At the HSE06 level, a (110) slab of tetragonal WFe5Al4 (space group P4/mmm, tetragonal) (8.1 Å thick) shows an electronic density of states near the Fermi level (within about 0.2 eV) of 0.312 states/eV per atom, a spin polarisation of the electronic states near the Fermi level of -14.99 % and a maximum site-projected spin moment of 2.957 μB.
According to optPBE-vdW, Sc substituting for Ca in Ca2In8Sn (space group Cmmm) (1 in 6) has an electronic density of states near the Fermi level (within about 0.4 eV) of 0.517 states/eV per atom.
At the HSE06 level, In2Al2As3Sb (space group Amm2) shows a ΔHf of -0.40 eV per atom.
According to LDA, tetragonal Mg7CuO8 (space group P4/mmm, tetragonal) has an electronic density of states near the Fermi level (within about 0.4 eV) of 0.138 states/eV per atom.
According to PBEsol, monoclinic AlGaS2Se (space group Cc, monoclinic) has a bulk modulus of 29 GPa.
At the PET-OMat-S (machine-learned potential) level, monoclinic Mg4CuAu2Ge (space group C2/m, monoclinic) shows a ΔHf of -0.36 eV per atom.
At the HSE06 level, a neutral Se vacancy (site 3 of 4) in Pb5Sn2Se7 (space group Immm) (28-atom cell) shows a calculated highest occupied to lowest unoccupied eigenvalue gap of 0.119 eV.
According to PBEsol, orthorhombic TiWMoCo5 (space group Amm2, orthorhombic) has a net magnetization of 0.08 Bohr magnetons per atom.
According to r2SCAN+D3(BJ), phosphorus on the sulfur site (P_S) (site 3 of 3) in monoclinic CdZn3S3Te (space group Cm, monoclinic) (1/12 substitution) (remark: doubtful) has a M_tot per cell of 0.333 μB and a maximum site-projected spin moment of 0.069 μB.
At the PET-OMat-S+D3(BJ) (machine-learned potential) level, ScClI2 (space group C2/m) shows an atomic volume of 34.8 Å³/atom.
According to PBEsol, monoclinic CoIrPt4Al8 (space group C2/m, monoclinic) has an electronic density of states near the Fermi level (within about 0.4 eV) of 0.202 states/eV per atom and a CoPt2Al4–IrPt2Al4 mixing energy (R-3m endmembers as reference) of 2.986 meV/atom.
At the HSE06 level, Sr2AgAl (space group P21/m) shows a calculated Eg of 0.00 eV.
At the r2SCAN+rVV10 level, Rh2NiAl3 (space group P4/mmm) shows an electronic density of states near the Fermi level (within about 0.4 eV) of 0.353 states/eV per atom.
According to HSE12s, tetragonal ordered LaIn0.2Al0.8 (space group P4/mmm, tetragonal) has an electronic density of states near the Fermi level (within about 0.4 eV) of 0.359 states/eV per atom.
According to r2SCAN, neutral antisite antimony on the tellurium sublattice (Sb_Te) (site 8 of 9) in a sheet of Sc2Bi2Sb2Te9 (30-atom simulation cell) has a z_max − z_min of the atomic positions of 7.734 Å, a mean radial shift ⟨Δr⟩ of the defect's first neighbours (negative if inward) of -0.135 Å and a maximum host-atom displacement of 0.174 Å.
According to r2SCAN, tetragonal HfTi2C3 (space group I4/mmm, tetragonal) has a length of lattice vector a of 3.152 Å, a cell parameter along the c axis of 13.29 Å, a density ρ of 7.803 g/cm³, a mean nearest-neighbor separation of 2.149 Å and a shortest interatomic distance of 2.109 Å.
According to HSE06, neutral hydrogen in an interstitial position (H_i) in monoclinic In5P2AsSb2 (space group Cm, monoclinic) (30-atom simulation cell) has a calculated largest energy gap near the Fermi level of 0.201 eV and a calculated highest occupied to lowest unoccupied eigenvalue gap of 0.000 eV.
According to HSE12s, sulfur on the oxygen site (S_O) (4-fold site) in tetragonal Ba2UCuO6 (space group I4/m, tetragonal) (1/18 substitution) (remark: doubtful) has a calculated largest energy gap near the Fermi level of 2.325 eV, a calculated highest occupied to lowest unoccupied eigenvalue gap of 2.325 eV, a M_tot per cell of 1 μB and a maximum site-projected spin moment of 0.805 μB.
According to WC, tellurium on the arsenic site (Te_As) in monoclinic Zn2Si2P3As (space group C2, monoclinic) (1/4 substitution) (remark: doubtful: it includes the strain energy of another functional's geometry) has a substitution energy of 1.25 eV.
According to HISS, rhombohedral KTO (KTaO3) (space group R-3, rhombohedral) has a calculated Eg of 7.04 eV. In experiments on KTaO3 (perovskite, Pm-3m), the band gap is 3.5 eV.
At the HSE06 level, hexagonal thallium cobalt trichloride (TlCoCl3) (space group P6_3/mmc, hexagonal) shows a calculated largest energy gap near the Fermi level of 2.995 eV, a calculated highest occupied to lowest unoccupied eigenvalue gap of 2.995 eV and a maximum site-projected spin moment of 2.694 μB.
At the PBEsol level, a (110) slab of tetragonal V2Mo (space group I4/mmm, tetragonal) (6.4 Å thick) shows a surface formation energy of 2.91 J m⁻².
At the PBEsol level, hexagonal W3Ni2Al3 (space group P-62m, hexagonal) shows an electronic density of states near the Fermi level (within about 0.4 eV) of 0.829 states/eV per atom.
According to r2SCAN, orthorhombic In2Al2PAs3 (space group Cmm2, orthorhombic) has a calculated Eg of 1.39 eV.
According to HSE06, a (110) slab of tetragonal Ta8Nb (space group I4/mmm, tetragonal) (20.9 Å thick) has a vacuum work function of 4.94 eV.
According to r2SCAN+SOC, a (11-20) slab of hexagonal CaPtGa (space group P-6m2, hexagonal) (6.4 Å thick) has a vacuum work function of 3.56 eV.
According to PBEsol, tetragonal Zr5Fe4Co (space group P4/mmm, tetragonal) has a bulk modulus of 167 GPa.
At the SCAN+rVV10 level, indium on the germanium site (In_Ge) (next to 1 Ge and 3 P) in monoclinic Ge3AsP2 (space group C2/m, monoclinic) (1/18 substitution) (remark: doubtful) shows a M_tot per cell of 0.500 μB and a maximum site-projected spin moment of 0.053 μB.
At the EV93 level, orthorhombic CsLiAg2Br4 (space group I222, orthorhombic) shows a calculated Eg of 2.65 eV.
At the HSE06 level, the (010) surface of TiVO4 (space group P21/m) (3.7 Å film) shows a calculated Eg of 2.25 eV.
According to SG4, neutral antisite copper on the zinc sublattice (Cu_Zn) in monoclinic Cu3Zn (space group C2/m, monoclinic) (32-atom simulation cell) has an electronic density of states near the Fermi level (within about 0.4 eV) of 0.274 states/eV per atom.
At the SCAN+rVV10 level, luzonite Cu3AsS4 shows an electronic density of states near the Fermi level (within about 0.4 eV) of 0.186 states/eV per atom.